amorphous ternary oxide containing indium and zinc in a mole ratio of 1 to 5, O atom (bonded to 2 In and 2 Zn; 3.15 Å from the defect) at interstitial H (charge -1; as H on metal; nearest metals Zn at 1.6 Å, In at 1.9 Å, Zn at 2.2 Å, Zn at 3.1 Å and In at 3.2 Å) | HSE06 on r²SCAN geometries (remark: such values missed their lab check; a learned potential made the glass; usually not the lowest form at this charge; includes a lasting rearrangement of the glass) | C_Q(¹⁷O) -3.39 MHz
a-InGaZnO (In:Ga:Zn = 2:1:3), O atom (bonded to 1 In, 1 Ga and 1 Zn at 1.83 to 2.08 Å), quenched, defect-free, sample ID 3 | LAK on r²SCAN geometries (remark: such values missed their lab check; a learned potential made the glass) | C_Q(¹⁷O) 3.14 MHz
4H-carborundum in P63mc, Ti_Si-Sc_Si complex, 4H polytype, charge -1, on the Si site with 4 C at 1.88 to 1.89 Å, atom: Sc with 4 C at 2.10 to 2.14 Å, part of the defect | HSE06 ΔSCF on r²SCAN geometries (remark: such values missed their lab check, which had only other elements) | ΔE_B(Sc 2p) relative to Sc_Si (q = -1) 0.07 eV
*CH3CH(CH3)OH → *CH3C(CH3)OH + *H on CH2CHCHCH2*-precovered Ru(0001), 2.0 CH2CHCHCH2* nm⁻², supercell area of 1.02 nm² | RPBE//rev-vdW-DF2 (remark: any barrier to entering the layer is left out) | energy of the activated complex relative to the reactant in the gas phase 1.63 eV
hafnium(IV) sulfide in P-3m1, 1T phase, slip plane (0001), shear direction [-1100], remaining stresses relaxed to zero | optB88-vdW (remark: the indices depend on the axes' setting, which may be turned 180° about c from the usual one) | Cauchy shear stress τ under 17.5% shear deformation 0.75 GPa
alpha-quartz silicon(IV) oxide in P3221, H_i-S_O complex, charge 0, spin 1/2, about C1 symmetry, nucleus: O with 2 Si at 1.61 Å, 2.55 Å from the atom with the most spin | HSE (remark: this charge is never the stable one) | isotropic ¹⁷O hyperfine constant A_iso -17.3 MHz | anisotropic ¹⁷O hyperfine coupling constant b (A∥ = a + 2b) -2.43 MHz | ¹⁷O NQCC -5.47 MHz | electric field gradient asymmetry parameter 0.17 | integrated spin magnetization in the atom's Voronoi volume 0.015 electrons | PAW-sphere s spin population of the atom 0.002 electrons
bare Si(111), with adatoms and rest atoms (2×2), Cl atom (bonded to Si of the surface) of reacted BCl3 (split into BCl2 (on Si) and Cl (on Si)), coverage 0.65 per nm² | r²SCAN+rVV10 (remark: the real surface's full reconstruction is left out; other products may be lower) | r(Cl_ads–Si_surf) 2.07 Å | height h above the top non-H atom of the adsorbate-free slab 2.3 Å
moly disilicide in I4/mmm, Nb solute, chemical potentials bounded by the elemental phases or spontaneous vacancy formation, competing compounds not considered | optB86b-vdW on r²SCAN geometries (remark: not checked against measurements; may not be converged with the cell's size; this route is in doubt) | Q_int (equilibrium, Mo-rich, from the most stable site) 8.21 eV | Q_int (equilibrium, Si-rich, from the most stable site) 9.59 eV
a-InGaZnO (In:Ga:Zn = 5:1:6), O atom (bonded to 2 In and 3 Zn; 2.72 Å from the defect) at an O vacancy holding two H (charge +2; as one H on metal and a hydroxyl; the missing O was bonded to 1 In and 2 Zn; nearest metals Zn at 1.9 Å, Zn at 2.0 Å, In at 2.2 Å, Zn at 2.7 Å and Zn at 3.1 Å) | HSE06 on r²SCAN geometries (remark: such values missed their lab check; a learned potential made the glass) | C_Q(¹⁷O) 2.25 MHz
aluminium nitride, Zr_Al-Zr_Al complex, charge -1, spin 1/2, about Cs symmetry, nucleus: Al with 4 N at 1.80 to 1.92 Å, 3.2 Å from the atom with the most spin, mean of 2 alike | DD-PBE0 on HSE06 geometries | quadrupole coupling constant C_Q(²⁷Al) -5.01 MHz | integrated spin magnetization in the atom's Voronoi volume 0.007 electrons
interstitial H near the interface of SiO2 on relaxed Si0.75Ge0.25(001), 0.2 Å into the Si0.75Ge0.25 from interface 1, bonded to 2 Si at charge +1, bonded to 1 Si at charge -1, Fermi level at the VBM of Si0.75Ge0.25, against H2 molecules | HSE (remark: one site in one model; its depth differs with its charge; not checked against measurements) | E_f (q = -1) 1.91 eV
Ru at the Sc site of the Σ3 (112) symmetric tilt grain boundary about [1-10] in L1₂ Al3Sc, solute coverage 0.61 atoms/nm² | LAK + Landauer transport (remark: the same calculation in r2SCAN missed its lab check on pure metals' clean boundaries; may not be converged) | ΔRA relative to the clean boundary 0.21 fΩ m² | area-specific resistance 1.99 fΩ m² | mean electron reflectance 52.7 % | area-normalized Landauer conductance 0.2653 ×10¹⁵ S/m²
step HCOOH* + F* → HCOO* + HF* on Rh(111) with a preadsorbed F coverage of 9.9 nm⁻², supercell area of 1.01 nm² | harmonic transition-state theory on rev-vdW-DF2 (remark: this method missed its lab check on clean surfaces' barriers; only an estimate, as no saddle converged) | log10 k_fwd (s⁻¹ per site, unit coverages) at 200 °C 7.0 | log10 k_fwd (s⁻¹ per site, unit coverages) at 300 °C 7.9 | log10 k_fwd (s⁻¹ per site, unit coverages) at 400 °C 8.5
α-aluminium oxide in R-3c, La_Al-C_Al complex, charge 0, spin 1/2, about C1 symmetry, nucleus: Al with 6 O at 1.76 to 2.05 Å, 2.44 Å from the atom with the most spin | PBEsol on HSE06 geometries (remark: the isotropic part lacks core polarization) | isotropic hyperfine parameter a for ²⁷Al 17.4 MHz | b(²⁷Al) = (A_∥ − A_iso)/2 1.19 MHz
ordered Hf0.5Zr0.5O2 in Pc, Al_Zr-Al_Hf complex, polar orthorhombic, layer-by-layer Hf/Zr ordering on (001), defect charge -1, total spin 1/2, defect point group ≈ C1 | r²SCAN on HSE06 geometries (remark: this charge is never the stable one) | total spin population on the Al atoms -0.01 electrons | total spin population on the Hf atoms -0.01 electrons | total spin population on the O atoms 1.03 electrons | total spin population on the Zr atoms -0.01 electrons
Σ = 13 (510)[001] symmetrical tilt grain boundary decorated with tantalum in face-centred cubic Cu, solute coverage 1.02 atoms/nm² | RPBE (remark: the same calculation in r2SCAN missed its lab check) | energy change on moving the solute from its most stable bulk Cu site to the most stable segregation site (negative if bound) -0.78 eV
AlNTi2 in P63/mmc, C_i defect, C_N plus the kicked-out N atom, p_CH4 = p_H2 = 1 bar, competing compounds not considered | r²SCAN (remark: not checked against measurements; the lowest interstitial has a host atom off its site, which may take a high barrier to reach; in the undisturbed crystal it would dissolve less, bind to vacancies more strongly and perhaps move faster) | log10 of the carbon solubility (atoms per host atom) at 100 °C -12.3 | log10 of the carbon solubility (atoms per host atom) at 400 °C -4.5
a-InGaZnO (In:Ga:Zn = 5:1:3), In atom (bonded to 5 O; to 6 O without the defect; 2.87 Å from the defect) at interstitial H (charge +1; as a hydroxyl; nearest metals Ga at 2.3 Å, In at 2.5 Å, Ga at 2.8 Å, In at 2.9 Å and Zn at 3.0 Å) | r²SCAN (remark: such values missed their lab check, which had only other elements; a learned potential made the glass; includes a lasting rearrangement of the glass) | ¹¹⁵In NQCC (C_Q) 240 MHz | quadrupolar asymmetry parameter η_Q 0.55
tantalum diboride in P6/mmm, gallium diffusing by the vacancy mechanism, substituting for Ta, as a complex with a vacant Ta site | r²SCAN (remark: not checked against measurements; the ideal crystal is unstable in this method) | solute–vacancy binding energy (positive = attractive) 0.46 eV
individual Os atom on the (0001) surface of Ti | RPBE (remark: the same calculation in r2SCAN+rVV10 missed its lab check on barriers) | activation energy for adatom hopping along the easiest direction 0.273 eV
SiH3N(CH3)2(ads) → N(CH3)2(ads) + SiH3(ads) on Si-terminated WSi2(112) (tetragonal phase) precovered with 12.9×10¹⁴ O atoms/cm², supercell area of 1.24 nm² | rev-vdW-DF2 (remark: the surface itself rearranges; may include a further rebuilding of the surface) | N-Si separation at the saddle point for the dissociating bond 2.40 Å | rigid-slab imaginary frequency at the first-order saddle point, given as a positive number 207 cm⁻¹ | transition-state net Bader charge of the adsorbate -0.26 e | ΔZPE‡ (forward) -0.08 eV
gaseous RuCl2, name: ruthenium dichloride | binary-encounter-Bethe (BEB) theory on Hartree-Fock orbitals with an ωB97M-V threshold (remark: not checked against measurements) | total electron-impact ionization cross section at 12 eV 0.0987 Å²
O-vacancy defect with NH added, near the a-La2O3/a-SiO2 heterointerface, depth in a-La2O3 = 0.5 Å, relative to interface 1 | HISS (remark: one site in one model; shallow levels aren't counted; the passivant doesn't stay bonded at the defect; includes a wider rearrangement of the stack; a more oxidized form may be more stable; its depth differs with its charge) | stable defect charge at E_F − E_V = 0, with E_V that of a-La2O3 6 e | defect charge state with the Fermi level at the conduction band edge of amorphous La2O3 -2 e
amorphous ternary oxide containing indium and gallium in a mole ratio of 2 to 1, O atom (neighbours Ga at 1.92 Å (which has 6 O), Ga at 1.97 Å (5 O), In at 2.06 Å (5 O); 2.52 Å from the defect) at an O vacancy (charge 0; the missing O was bonded to 2 In and 1 Ga; nearest metals Ga at 1.5 Å, In at 1.9 Å, In at 2.4 Å, In at 3.2 Å and Ga at 3.3 Å) | HSE06 ΔSCF on r²SCAN geometries (remark: not checked against measurements; a learned potential made the glass) | ΔBE(O 1s) relative to the O mean in the defect-free film -0.38 eV
Ge in Fd-3m, ordered alloy with As on 1 of 16 Ge sites, neutral Ge15As cell of symmetry F-43m, in shear on (111) along [11-2], other stresses relaxed | HSE06 on r²SCAN geometries (remark: not checked against measurements; a rough estimate, from a coarse k-mesh; earlier instabilities weren't tested) | theoretical shear strength estimated at the r2SCAN peak-stress strain 6.03 GPa
a-InGaZnO (In:Ga:Zn = 1:4:1), Ga atom (bonded to 5 O; 3.68 Å from the defect) at interstitial H (charge -1; as H on metal; nearest metals Zn at 1.6 Å, Ga at 1.8 Å, Ga at 2.4 Å, Ga at 2.8 Å and Ga at 2.9 Å) | r²SCAN (remark: not checked against measurements; a learned potential made the glass; usually not the lowest form at this charge; includes a lasting rearrangement of the glass; without the cell's charged background, about 0.2 eV higher per unit of positive charge; with the core hole its sign may differ) | Ga 1s BE shift (initial state only) vs. mean Ga BE of the defect-free film -0.10 eV | initial-state ΔBE(Ga 1s) vs. the same atom without the defect 0.39 eV
gaseous Cr(CO)4(NCMe), name: (acetonitrile)tetracarbonylchromium | binary-encounter-Bethe (BEB) theory on G0W0 levels//ωB97X-D3(BJ) (remark: not checked against measurements) | total electron ionization (EI) cross-section maximum 24.2 Å² | electron energy at the ionization cross section maximum 88 eV
Ga7AlAs8 in F-43m, interstitial Pd, an ordered alloy | DD-RSH-CAM (remark: this charge state isn't settled) | nearest-neighbour distance d_NN of Pd (neighbour: As), charge +2 2.46 Å | nearest-neighbour distance d_NN of Pd (neighbour: Ga), charge 0 2.44 Å
I-loss step SiI2OCH(CH2N(CH3)2)(CH3)* → SiIOCH(CH2N(CH3)2)(CH3)* + I* on the mixed Ni/Si-terminated NiSi(010) slab (axes b < a < c) | r²SCAN+rVV10//rev-vdW-DF2 (remark: not checked against measurements; the surface itself rearranges) | ΔE_rxn (species adsorbed separately) -0.71 eV
amorphous ternary oxide containing indium and gallium in a mole ratio of 1 to 5, Ga atom (bonded to 5 O; 3.71 Å from the defect) at interstitial H (charge -1; as H on metal; nearest metals Ga at 1.7 Å, In at 1.8 Å, Ga at 2.3 Å, In at 2.8 Å and Ga at 3.6 Å) | HSE06 on r²SCAN geometries (remark: such values missed their lab check; a learned potential made the glass; usually not the lowest form at this charge) | ⁷¹Ga C_Q 20.2 MHz
wolfram in Pm-3n, Hf_W defect, lowest-energy inequivalent site | r²SCAN | q_Bader(Hf) 1.33 e | magnetic moment on the Hf atom 0 μB | relaxation volume ΔV_rel 3.8 Å3 | minimum Hf-W distance 2.59 Å
gallium mononitride, Pt_Ga defect, charge +2, spin 1/2, about Cs symmetry, nucleus: Pt with 4 N at 1.96 to 1.98 Å, part of the defect and with the most spin | HSE | integrated spin magnetization in the atom's Voronoi volume 0.406 electrons | PAW-sphere s spin population of the atom -0.003 electrons | p contribution to the site's PAW-sphere spin magnetisation 0.022 electrons | N_d↑ − N_d↓ in the atom's PAW sphere 0.328 electrons